Simulation summary

LDA gives C10H24P2O4 (C2/m) (remark: doubtful) a hole conductivity effective mass (directional harmonic mean) of 3.154 m₀.
SCAN gives SrIn2O4 (strontium indate) (I4/mmm) a hole conductivity effective mass (directional harmonic mean) of 1.653 m₀.
LDA gives ZrSnSi2O8 (I-4) (+3% biaxial strain in the (001) plane) (remark: doubtful) a hole conductivity effective mass (directional harmonic mean) of 3.197 m₀.
r2SCAN gives GdCuO2 (R-3m) a hole conductivity effective mass (directional harmonic mean) of 1.364 m₀, a G_VRH of 30.61 GPa, an aggregate Young's modulus Y (VRH) of 84.90 GPa, a c11 of 184.3 GPa, a c12 of 71.55 GPa and a c13 of 93.49 GPa.
rVV10 predicts that CH3BrClF (Pnma) has a hole conductivity effective mass (directional harmonic mean) of 1.625 m₀.
rVV10 predicts that Nb2Se5 (Pmmn) (remark: doubtful: the gap is so narrow that the bands may be inverted) has a hole conductivity effective mass (directional harmonic mean) of 0.728 m₀.
PBEsol gives GeSi2O6 (C222) (+0.8% biaxial strain in the (001) plane) (remark: doubtful) a hole conductivity effective mass (directional harmonic mean) of 2.759 m₀.
r²SCAN+rVV10 gives C6Cl4O6Ru2 (C2/m) (at 2 GPa) (remark: doubtful) a hole conductivity effective mass (directional harmonic mean) of 3.949 m₀.
PBEsol predicts that monoclinic copper germanium sulfide has a hole conductivity effective mass (directional harmonic mean) of 0.282 m₀.
WC predicts that tetragonal tungsten(VI) oxide (P4/ncc) (+1.5% uniaxial strain along [001], other dimensions held) (remark: doubtful) has a hole conductivity effective mass (directional harmonic mean) of 3.673 m₀.
SCAN+rVV10 predicts that Ba2BiI (R-3m) has a hole conductivity effective mass (directional harmonic mean) of 0.554 m₀.
AM05 gives Rb2CsNbO4 (I-42m) (remark: doubtful) a hole conductivity effective mass (directional harmonic mean) of 3.150 m₀.
HLE17 gives Mg2HgS2Te (Cmc21) (remark: doubtful) a hole conductivity effective mass (directional harmonic mean) of 2.673 m₀.
PBEsol gives Cd3Zn4S5Se2 (R3m) a hole conductivity effective mass (directional harmonic mean) of 0.399 m₀.
rVV10 predicts that C4H2N10O7 (Pc) (at 3 GPa) has a hole conductivity effective mass (directional harmonic mean) of 2.829 m₀.
mTASK predicts that Pb2Mg2SSe3 (P4mm) has a hole conductivity effective mass (directional harmonic mean) of 0.263 m₀.
SG4 gives Sr2HfTiO6 (I4/m) (+4.5% shear strain between [001] and [110]) (remark: doubtful) a hole conductivity effective mass (directional harmonic mean) of 1.750 m₀.
optB88-vdW gives C18H14N2O2Te2 (P21/c) (remark: doubtful) a hole conductivity effective mass (directional harmonic mean) of 3.207 m₀.
r2SCAN gives Pb4STe3 (R-3m) (-1.5% biaxial strain in the (0001) plane) a hole conductivity effective mass (directional harmonic mean) of 0.144 m₀, a strain energy per atom of 3.180 meV atom⁻¹ and a ⟨σ∥⟩ (tension positive) of -1.040 GPa.
HSEsol gives C18H8B2N4O4 (P-1) (remark: doubtful) a hole conductivity effective mass (directional harmonic mean) of 1.111 m₀.
r2SCAN predicts that Ga6PAs5 (R3) has a hole conductivity effective mass (directional harmonic mean) of 0.167 m₀ and a median ħω of optical transitions of 4.263 eV.
rVV10 gives C4H5N2O3P (P21/c) (at 3 GPa) (remark: doubtful) a hole conductivity effective mass (directional harmonic mean) of 2.334 m₀.
r2SCAN predicts that AlB4N5 (I-4) has a hole conductivity effective mass (directional harmonic mean) of 0.579 m₀.
r²SCAN+D3(BJ) predicts that C6H4F4Br2N2 (P-1) (remark: doubtful) has a hole conductivity effective mass (directional harmonic mean) of 1.982 m₀.